- NdTiSbO₆ (P1̄), gap: HSE06, wavelength: 589, thickness: 500: r2SCAN with independent particles and HSE06's gap, where absorption reaches 1 per μm (remark: 0.42 eV above the gap) absorption onset (α = 1 μm⁻¹) 4.76 eV
- Mg₃VS₄ (P3̄m1), gap: HSE06, wavelength: 589, thickness: 500: r2SCAN+rVV10 with independent particles and HSE06's gap, where absorption reaches 1 per μm (remark: by direct transitions alone, 0.14 eV above the indirect gap) absorption onset (α = 1 μm⁻¹) 2.80 eV
- RbAgZrSeS₂ (P2₁/m), gap: HSE06, wavelength: 589, thickness: 500: r2SCAN with independent particles and HSE06's gap, where absorption reaches 1 per μm (remark: by direct transitions alone, 0.91 eV above the indirect gap) absorption onset (α = 1 μm⁻¹) 2.05 eV
- Ba₂LuSi₂O₂S₄F₃ (P4/mmm), gap: HSE06, wavelength: 589, thickness: 500: r2SCAN with independent particles and HSE06's gap, where absorption reaches 1 per μm (remark: 0.87 eV above the gap) absorption onset (α = 1 μm⁻¹) 4.89 eV
- KCu₃WS₄ (P2₁), gap: HSE06, wavelength: 589, thickness: 500: r2SCAN with independent particles and HSE06's gap, where absorption reaches 1 per μm (remark: 0.96 eV above the gap) absorption onset (α = 1 μm⁻¹) 1.87 eV
- KNd2CuS4 (Cmcm), gap: HSE06, wavelength: 589, thickness: 500: r2SCAN with independent particles and HSE06's gap, where absorption reaches 1 per μm (remark: by direct transitions alone, 0.54 eV above the indirect gap) absorption onset (α = 1 μm⁻¹) 2.34 eV
- Li₃Ba₄CuP₄ (P6₃/mmc), gap: HSE06, wavelength: 589, thickness: 500: r2SCAN+rVV10 with independent particles and HSE06's gap, where absorption reaches 1 per μm (remark: 0.52 eV above the gap) absorption onset (α = 1 μm⁻¹) 1.66 eV
- KTmZrSe₄ (P2/c), gap: HSE06, wavelength: 589, thickness: 500: r2SCAN+rVV10 with independent particles and HSE06's gap, where absorption reaches 1 per μm (remark: 0.55 eV above the gap) absorption onset (α = 1 μm⁻¹) 2.41 eV